Q: What does vdW-DF2 give for IrRuLaP₂ [I4̄m2]?
A: The heat of formation is -0.87 eV/atom.

Task: estimate the r2SCAN+D3(BJ) result for AuC₂N₃ [Cmcm] (under biaxial strain of +1.2% in the (001) plane).
Answer: V/N 14.0 Å^3/atom